Simulation summary

Q: What does r2SCAN+rVV10 give for Cs2UO4 (I4/mmm)?
A: The shear modulus is 26 GPa and the Young's modulus is 67 GPa.

Task: estimate the DFT-r2SCAN result for rhombohedral Au12Pd5Ba2 (#166).
Answer: energy of formation -0.37 eV/atom

Task: estimate the DFT-r2SCAN result for orthorhombic Sn2Zr (#70).
Answer: volume 22.8 Å³/atom

Q: What does r2SCAN+D4 give for tetradymite (Bi2Te2S) (R-3m)?
A: The net moment is 0.00 μB/atom.

Q: What does r2SCAN+rVV10 give for triclinic RhZn3Hg8Se12 (#1)?
A: The net moment is 0.00 μB/atom.

Q: What does DFT-r2SCAN give for monoclinic Zr6GaN3 (#11)?
A: The net moment is 0.00 μB/atom.

Task: estimate the DFT-r2SCAN result for GdNiC2 (Amm2).
Answer: density 8.01 g/cm³, energy above competing phases -65 meV/atom, cohesive energy 6.36 eV/atom and states at Fermi level 0.25 per eV per atom

Q: What does DFT-r2SCAN give for triclinic GaMgF5 (#2)?
A: The volume is 11.8 Å³/atom.

Task: estimate the DFT-r2SCAN result for monoclinic Y6Se2S3 (#12).
Answer: volume 23.7 Å³/atom

Q: What does DFT-r2SCAN give for orthorhombic W2B3(131) (#63)?
A: The surface energy is 1.26 J/m2.

Task: estimate the DFT-r2SCAN result for a dilute Cu solute in rhombohedral ordered Hf0.5Ti0.5C (#166).
Answer: heat of solution of Cu 1.86 eV, heat of solution of Cu at saturation 1.86 eV, change of volume by one atom of Cu 9.6 Å³ and excess of the heat at saturation over that from the element 0.00 eV

Q: What does GW (G0W0@r2SCAN) give for orthorhombic ethanedinitrile (#61) (start: r²SCAN)?
A: The calculated band gap is 8.70 eV.